Simulation summary

[r2SCAN] MgPdPtCu (space group F-43m) (remark: metallic, and in good metals electrons carry most of the heat): bulk over shear modulus = 2.85, longitudinal sound speed = 4.46 km/s, transverse sound speed = 2.18 km/s, mean sound speed = 2.45 km/s, Debye temperature = 301 K, minimum lattice thermal conductivity = 0.83 W/(m K)
[r2SCAN] RhPt12Zn3 (space group P4/mmm) (remark: metallic, and in good metals electrons carry most of the heat): bulk over shear modulus = 2.98, longitudinal sound speed = 4.36 km/s, transverse sound speed = 2.10 km/s, mean sound speed = 2.36 km/s, Debye temperature = 286 K, minimum lattice thermal conductivity = 0.79 W/(m K)
[r2SCAN] Cd8Ge4Sr3 (space group I4/mmm, tetragonal) (remark: metallic, and in good metals electrons carry most of the heat): bulk over shear modulus = 1.67, longitudinal sound speed = 3.79 km/s, transverse sound speed = 2.19 km/s, mean sound speed = 2.43 km/s, Debye temperature = 249 K, minimum lattice thermal conductivity = 0.54 W/(m K)
[r2SCAN] Ta6Zn7 (space group R-3m, rhombohedral) (remark: metallic, and in good metals electrons carry most of the heat): bulk over shear modulus = 1.61, longitudinal sound speed = 5.04 km/s, transverse sound speed = 2.94 km/s, mean sound speed = 3.26 km/s, Debye temperature = 392 K, minimum lattice thermal conductivity = 0.99 W/(m K)
[r2SCAN] ErTl (space group Pm-3m, cubic) (remark: metallic, and in good metals electrons carry most of the heat): bulk over shear modulus = 3.28, longitudinal sound speed = 2.74 km/s, transverse sound speed = 1.28 km/s, mean sound speed = 1.44 km/s, Debye temperature = 144 K, minimum lattice thermal conductivity = 0.33 W/(m K)
[r2SCAN] InRh4Sn6 (space group I-42m, tetragonal) (remark: metallic, and in good metals electrons carry most of the heat): bulk over shear modulus = 2.49, longitudinal sound speed = 4.44 km/s, transverse sound speed = 2.27 km/s, mean sound speed = 2.54 km/s, Debye temperature = 274 K, minimum lattice thermal conductivity = 0.65 W/(m K)
[r²SCAN+rVV10] La3YSb2 (space group Immm) (remark: metallic, and in good metals electrons carry most of the heat): bulk over shear modulus = 1.91, longitudinal sound speed = 3.84 km/s, transverse sound speed = 2.13 km/s, mean sound speed = 2.38 km/s, Debye temperature = 223 K, minimum lattice thermal conductivity = 0.45 W/(m K)
[r2SCAN] Al2NbNi4Sc (space group P4/mmm, tetragonal) (remark: metallic, and in good metals electrons carry most of the heat): bulk over shear modulus = 2.60, longitudinal sound speed = 6.11 km/s, transverse sound speed = 3.08 km/s, mean sound speed = 3.46 km/s, Debye temperature = 433 K, minimum lattice thermal conductivity = 1.2 W/(m K)